Sb substituting for Si at the (111) twin boundary in MnP-type NiSi, one solute atom per 1.14 nm² by PBEsol (remark: not checked against measurements) → lowest segregation energy, referenced to a substitutional site in bulk NiSi (negative values favour segregation) -0.49 eV